UNi4In (F-43m, #216) by DFT (r2SCAN) → In 5s electron count per atom (filled states) 1.1, centroid of the occupied In 5s PDOS (E_F = 0) -6.27 eV, In 5p electron count per atom (filled states) 2.1, centroid of the occupied In 5p PDOS (E_F = 0) -3.49 eV